Calculated properties

Al2C [P-3m1], (11-20) surface, 7.7 Å film by DFT-PBEsol -> density of states within about 0.2 eV of the Fermi level 0.185 states/eV per atom
orthorhombic VMgO$_3$ [Cmcm, #63] by r2SCAN+rVV10 -> largest spin moment on one atom 0.778 μB
Ca2Pd3Pt3Al4 [Cmmm] by DFT-HSE06 -> energy of formation -1.11 eV/atom
AgHS [Aem2], sheet, 2 layers by r2SCAN+D3(BJ) -> cleavage energy 0.34 J/m2